We ran harmonic transition-state theory on r2SCAN+rVV10//rev-vdW-DF2 on the reaction CH3CCHC(CH)O* → CH3CCHC(C)O* + H* on Mo(321) (remark: the same calculation in rev-vdW-DF2 missed its lab check on barriers) and found that its log10 of the rate constant of the forward reaction in s⁻¹ at 200 °C is 10.4, its log10 of the rate constant of the forward reaction in s⁻¹ at 300 °C is 10.9, its log10 of the rate constant of the forward reaction in s⁻¹ at 400 °C is 11.3 and its log₁₀(k_−1/s⁻¹), reverse step, per site with θ = 1 for each reacting adsorbate, T = 300 °C is 3.7.
When the reaction CH2CHC(O)CHCCHC* + O* → CHCHC(O)CHCCHC* + OH* on the Ni(111) surface is calculated with harmonic transition-state theory on rev-vdW-DF2 (remark: this method missed its lab check on barriers), the log10 of the forward rate coefficient in s⁻¹ per surface site at 200 °C, for unit coverages of the reactants is -1.7, the log10 of the forward rate coefficient in s⁻¹ per surface site at 300 °C, for unit coverages of the reactants is 0.9, the log10 of the forward rate coefficient in s⁻¹ per surface site at 400 °C, for unit coverages of the reactants is 2.7 and the log₁₀(k_−1/s⁻¹), reverse step, per site with θ = 1 for each reacting adsorbate, T = 300 °C is 3.4.
We ran harmonic transition-state theory on r2SCAN+rVV10//rev-vdW-DF2 on the reaction CH2OH* → HCHO* + H* on Ru(0001) (remark: the same calculation in rev-vdW-DF2 missed its lab check on barriers) and found that its log10 of the rate constant of the forward reaction in s⁻¹ at 200 °C is 6.9, its log10 of the rate constant of the forward reaction in s⁻¹ at 300 °C is 8.0, its log10 of the rate constant of the forward reaction in s⁻¹ at 400 °C is 8.8 and its log₁₀(k_−1/s⁻¹), reverse step, per site with θ = 1 for each reacting adsorbate, T = 300 °C is 3.1.
When scission of SiH2Cl2* into SiH2Cl* and Cl* on the (100) face of the δ phase of Ni2Si terminated by Ni (axes b < a < c) is calculated with harmonic transition-state theory on RPBE//rev-vdW-DF2 (remark: it probably has a faster way to split), the log10 of the rate constant of the forward reaction in s⁻¹ at 200 °C is 5.6, the log10 of the rate constant of the forward reaction in s⁻¹ at 300 °C is 6.8, the log10 of the rate constant of the forward reaction in s⁻¹ at 400 °C is 7.7, the log₁₀(k_−1/s⁻¹), reverse step, per site with θ = 1 for each reacting adsorbate, T = 300 °C is 4.1 and the log₁₀ of the surface reaction probability per collision from the gas phase at 300 °C is -1.1.
We ran harmonic transition-state theory on rev-vdW-DF2 on the reaction MoO2Cl2* + SiH3* → MoO2Cl* + SiH3Cl* on Si-terminated hexagonal MoSi2(10-11) (remark: this method missed its lab check on barriers; further bonds break past the saddle) and found that its log10 of the forward rate coefficient in s⁻¹ per surface site at 200 °C, for unit coverages of the reactants is 1.9, its log10 of the forward rate coefficient in s⁻¹ per surface site at 300 °C, for unit coverages of the reactants is 3.7, its log10 of the forward rate coefficient in s⁻¹ per surface site at 400 °C, for unit coverages of the reactants is 5.0 and its log₁₀(k_−1/s⁻¹), reverse step, per site with θ = 1 for each reacting adsorbate, T = 300 °C is 6.9.
We ran harmonic transition-state theory on RPBE//rev-vdW-DF2 on the surface reaction SiF3* → SiF2* + F* on the Si-terminated MnP-type RhSi(011) surface (axes b < a < c) and found that its log10 of the rate constant of the forward reaction in s⁻¹ at 200 °C is 10.5, its log10 of the rate constant of the forward reaction in s⁻¹ at 300 °C is 10.8, its log10 of the rate constant of the forward reaction in s⁻¹ at 400 °C is 11.1 and its log₁₀(k_−1/s⁻¹), reverse step, per site with θ = 1 for each reacting adsorbate, T = 300 °C is 7.2.
When the reaction C6H6* → cyclo[CCHCHCHCHCH]* + H* on Al-terminated γ-TiAl(110) is calculated with harmonic transition-state theory on rev-vdW-DF2 (remark: this method missed its lab check on barriers), the log10 of the rate constant of the forward reaction in s⁻¹ at 200 °C is -0.4, the log10 of the rate constant of the forward reaction in s⁻¹ at 300 °C is 1.9, the log10 of the rate constant of the forward reaction in s⁻¹ at 400 °C is 3.4, the log₁₀(k_−1/s⁻¹), reverse step, per site with θ = 1 for each reacting adsorbate, T = 300 °C is 3.3 and the log₁₀ of the surface reaction probability per collision from the gas phase at 300 °C is -9.3.
When the reaction AlBrCl2* → AlBrCl* + Cl* on Al/Sc-terminated Al3Sc(111) is calculated with harmonic transition-state theory on RPBE//rev-vdW-DF2, the log10 of the rate constant of the forward reaction in s⁻¹ at 200 °C is 10.3, the log10 of the rate constant of the forward reaction in s⁻¹ at 300 °C is 10.7, the log10 of the rate constant of the forward reaction in s⁻¹ at 400 °C is 11.0, the log₁₀(k_−1/s⁻¹), reverse step, per site with θ = 1 for each reacting adsorbate, T = 300 °C is 9.4 and the log₁₀ of the surface reaction probability per collision from the gas phase at 300 °C is 0.0.
When SiH3SiH* → SiH3* + SiH* on Si-terminated Mo3Si(110) is calculated with harmonic transition-state theory on optB88-vdW//rev-vdW-DF2 (remark: the same calculation in rev-vdW-DF2 missed its lab check on barriers; an adsorbate has partly split), the log10 of the rate constant of the forward reaction in s⁻¹ at 200 °C is 8.8, the log10 of the rate constant of the forward reaction in s⁻¹ at 300 °C is 9.5 and the log10 of the rate constant of the forward reaction in s⁻¹ at 400 °C is 10.0.
We ran harmonic transition-state theory on optB88-vdW//rev-vdW-DF2 on Pt(CH2)(ads) → Pt(ads) + CH2(ads) on PtSi(011) (Si termination, axis order b < a < c) (remark: the same calculation in rev-vdW-DF2 missed its lab check on barriers; the saddle has no imaginary mode on a rigid slab) and found that its log10 of the rate constant of the forward reaction in s⁻¹ at 200 °C is 7.3, its log10 of the rate constant of the forward reaction in s⁻¹ at 300 °C is 8.2, its log10 of the rate constant of the forward reaction in s⁻¹ at 400 °C is 8.8 and its log₁₀(k_−1/s⁻¹), reverse step, per site with θ = 1 for each reacting adsorbate, T = 300 °C is 11.0.
We ran harmonic transition-state theory on RPBE//rev-vdW-DF2 on the reaction CCHCH2CCCH2CHC* + O* → CCHCH2CCCHCHC* + OH* on the Rh(211) surface and found that its log10 of the forward rate coefficient in s⁻¹ per surface site at 200 °C, for unit coverages of the reactants is 3.0, its log10 of the forward rate coefficient in s⁻¹ per surface site at 300 °C, for unit coverages of the reactants is 4.8, its log10 of the forward rate coefficient in s⁻¹ per surface site at 400 °C, for unit coverages of the reactants is 6.0 and its log₁₀(k_−1/s⁻¹), reverse step, per site with θ = 1 for each reacting adsorbate, T = 300 °C is -1.1.
When O transfer from adsorbed O3 to the surface, leaving adsorbed O2, on Ir(111) already bearing 1.2 MeCp ligands per square nanometer (1.61 nm² cell) is calculated with harmonic transition-state theory on optB88-vdW//rev-vdW-DF2 (remark: the same calculation in rev-vdW-DF2 missed its lab check on clean surfaces' barriers; an adsorbed state may be short-lived; it may split as it lands; no saddle, as the path falls straight to the products), the log10 of the rate constant of the forward reaction in s⁻¹ at 200 °C is 12.3, the log10 of the rate constant of the forward reaction in s⁻¹ at 300 °C is 12.2 and the log10 of the rate constant of the forward reaction in s⁻¹ at 400 °C is 12.2.
When NH2* + O* → NH* + OH* on Al-terminated RuAl(100) is calculated with harmonic transition-state theory on optB88-vdW//rev-vdW-DF2 (remark: the same calculation in rev-vdW-DF2 missed its lab check on barriers; a lower minimum lies just before the saddle), the log10 of the forward rate coefficient in s⁻¹ per surface site at 200 °C, for unit coverages of the reactants is 6.2, the log10 of the forward rate coefficient in s⁻¹ per surface site at 300 °C, for unit coverages of the reactants is 7.4 and the log10 of the forward rate coefficient in s⁻¹ per surface site at 400 °C, for unit coverages of the reactants is 8.3.
When Si-terminated CoSi2(111): SiIOC(CH3)(CHC(CH3)(O))* -> SiOC(CH3)(CHC(CH3)(O))* + I* is calculated with harmonic transition-state theory on rev-vdW-DF2 (remark: this method missed its lab check on barriers), the log10 of the rate constant of the forward reaction in s⁻¹ at 200 °C is 6.1, the log10 of the rate constant of the forward reaction in s⁻¹ at 300 °C is 7.2, the log10 of the rate constant of the forward reaction in s⁻¹ at 400 °C is 8.0 and the log₁₀(k_−1/s⁻¹), reverse step, per site with θ = 1 for each reacting adsorbate, T = 300 °C is 6.2.
When the reaction Ti(N(CH3)2)* + H* → Ti* + HN(CH3)2* on Si-terminated TiSi(210) (axes b < c < a) is calculated with harmonic transition-state theory on RPBE//rev-vdW-DF2 (remark: the saddle is only one stage's, and another may be higher; DFT didn't follow the whole path), the log10 of the forward rate coefficient in s⁻¹ per surface site at 200 °C, for unit coverages of the reactants is -3.3, the log10 of the forward rate coefficient in s⁻¹ per surface site at 300 °C, for unit coverages of the reactants is -0.6, the log10 of the forward rate coefficient in s⁻¹ per surface site at 400 °C, for unit coverages of the reactants is 1.4 and the log₁₀(k_−1/s⁻¹), reverse step, per site with θ = 1 for each reacting adsorbate, T = 300 °C is 4.0.
We ran harmonic transition-state theory on RPBE//rev-vdW-DF2 on the NH(a) → H(a) + N(a) dissociation step on the Ni/Si-terminated NiSi(111) facet and found that its log10 of the rate constant of the forward reaction in s⁻¹ at 200 °C is -1.1, its log10 of the rate constant of the forward reaction in s⁻¹ at 300 °C is 1.4, its log10 of the rate constant of the forward reaction in s⁻¹ at 400 °C is 3.1 and its log₁₀(k_−1/s⁻¹), reverse step, per site with θ = 1 for each reacting adsorbate, T = 300 °C is 2.3.
When the dissociation step NO(a) → N(a) + O(a) on the C49-TiSi2(021) slab terminated by Si (bulk cell a < c < b) is calculated with harmonic transition-state theory on r2SCAN+rVV10//rev-vdW-DF2 (remark: the same calculation in rev-vdW-DF2 missed its lab check on barriers; the surface itself rearranges), the log10 of the rate constant of the forward reaction in s⁻¹ at 200 °C is 12.2, the log10 of the rate constant of the forward reaction in s⁻¹ at 300 °C is 12.4, the log10 of the rate constant of the forward reaction in s⁻¹ at 400 °C is 12.5 and the log₁₀(k_−1/s⁻¹), reverse step, per site with θ = 1 for each reacting adsorbate, T = 300 °C is -18.3.
We ran harmonic transition-state theory on RPBE//rev-vdW-DF2 on *Mo(NH2)I2 + *H → *Mo(NH2)I + *HI over Mo/N-terminated β-phase Mo2N(001) (remark: the program warned about an electronic state; the barrier may be far too high, as the path may not begin at the reactant's lowest pose; probably too high; only an estimate, as no saddle converged) and found that its log10 of the forward rate coefficient in s⁻¹ per surface site at 200 °C, for unit coverages of the reactants is -10.4, its log10 of the forward rate coefficient in s⁻¹ per surface site at 300 °C, for unit coverages of the reactants is -6.1, its log10 of the forward rate coefficient in s⁻¹ per surface site at 400 °C, for unit coverages of the reactants is -3.0 and its log₁₀(k_−1/s⁻¹), reverse step, per site with θ = 1 for each reacting adsorbate, T = 300 °C is 7.3.
When the decomposition of chemisorbed or physisorbed AlHF to surface-bound AlF and H on Al/Ir-terminated IrAl(110) is calculated with harmonic transition-state theory on r2SCAN+rVV10//rev-vdW-DF2 (remark: the same calculation in rev-vdW-DF2 missed its lab check on barriers; a bond is so stretched that an adsorbate may be little more than its pieces), the log10 of the rate constant of the forward reaction in s⁻¹ at 200 °C is 12.0, the log10 of the rate constant of the forward reaction in s⁻¹ at 300 °C is 12.2 and the log10 of the rate constant of the forward reaction in s⁻¹ at 400 °C is 12.4.
When *Ta(NH)F5 → *Ta(HF)NF4 on ε-TaN(10-11) (N-terminated) is calculated with harmonic transition-state theory on r2SCAN+rVV10//rev-vdW-DF2 (remark: the same calculation in rev-vdW-DF2 missed its lab check on barriers; a lower path, on which other bonds change too, may exist; the barrier may be far too high, as the path may not begin at the reactant's lowest pose; only an estimate, as no saddle converged), the log10 of the rate constant of the forward reaction in s⁻¹ at 200 °C is -10.6, the log10 of the rate constant of the forward reaction in s⁻¹ at 300 °C is -6.3, the log10 of the rate constant of the forward reaction in s⁻¹ at 400 °C is -3.3 and the log10 of the reverse rate coefficient in s⁻¹ at 300 °C is 9.3.
We ran harmonic transition-state theory on r2SCAN+rVV10//rev-vdW-DF2 on the reaction AlH3(N(CH3)3)* → AlH2(N(CH3)3)* + H* on Al/Ni-terminated NiAl(110) precovered with 12.8 Al per nm² (0.94 nm² cell) (remark: the same calculation in rev-vdW-DF2 missed its lab check on clean surfaces' barriers; may be too fast, as any rise to the separated fragments isn't counted) and found that its log10 of the rate constant of the forward reaction in s⁻¹ at 200 °C is 12.5, its log10 of the rate constant of the forward reaction in s⁻¹ at 300 °C is 12.6, its log10 of the rate constant of the forward reaction in s⁻¹ at 400 °C is 12.7 and its log₁₀ of the surface reaction probability per collision from the gas phase at 300 °C is 0.0.
When CH4(ads) → CH3(ads) + H(ads) on Si-terminated NbSi2(10-12) is calculated with harmonic transition-state theory on rev-vdW-DF2 (remark: this method missed its lab check on barriers; the surface itself rearranges), the log10 of the rate constant of the forward reaction in s⁻¹ at 200 °C is -0.4, the log10 of the rate constant of the forward reaction in s⁻¹ at 300 °C is 1.4, the log10 of the rate constant of the forward reaction in s⁻¹ at 400 °C is 2.7, the log₁₀(k_−1/s⁻¹), reverse step, per site with θ = 1 for each reacting adsorbate, T = 300 °C is 0.3 and the log₁₀ of the surface reaction probability per collision from the gas phase at 300 °C is -10.1.
We ran harmonic transition-state theory on RPBE//rev-vdW-DF2 on HI* dissociation to H* and I* on the Al-terminated Al3Ta(110) surface (remark: no saddle, as the path falls straight to the products) and found that its log10 of the rate constant of the forward reaction in s⁻¹ at 200 °C is 12.9, its log10 of the rate constant of the forward reaction in s⁻¹ at 300 °C is 12.9, its log10 of the rate constant of the forward reaction in s⁻¹ at 400 °C is 12.9, its log₁₀(k_−1/s⁻¹), reverse step, per site with θ = 1 for each reacting adsorbate, T = 300 °C is 2.0 and its log₁₀ of the surface reaction probability per collision from the gas phase at 300 °C is -2.0.
We ran harmonic transition-state theory on optB88-vdW//rev-vdW-DF2 on the reaction CoH(PF3)4* → CoH(PF3)3* + PF3* on Co/Si-terminated CoSi(100) (remark: the same calculation in rev-vdW-DF2 missed its lab check on barriers; only an estimate, as no saddle converged) and found that its log10 of the rate constant of the forward reaction in s⁻¹ at 200 °C is 6.1, its log10 of the rate constant of the forward reaction in s⁻¹ at 300 °C is 7.1, its log10 of the rate constant of the forward reaction in s⁻¹ at 400 °C is 7.7, its log₁₀(k_−1/s⁻¹), reverse step, per site with θ = 1 for each reacting adsorbate, T = 300 °C is -13.4 and its log₁₀ of the surface reaction probability per collision from the gas phase at 300 °C is -2.3.